First-principles data

According to PBEsol on rescaled r2SCAN geometries, an interstitial I atom (I_i) in CuAl2 (space group #140) (at 1 bar I2, assuming no compound formation) (remark: not checked against measurements; the small cell strains the interstitial, raising its energy) has a base-10 logarithm of the solid solubility of iodine at 100 °C in atoms per matrix atom of -57.6, a base-10 logarithm of the solid solubility of iodine at 400 °C in atoms per matrix atom of -33.8 and a base-10 logarithm of the solid solubility of iodine at 800 °C in atoms per matrix atom of -22.7.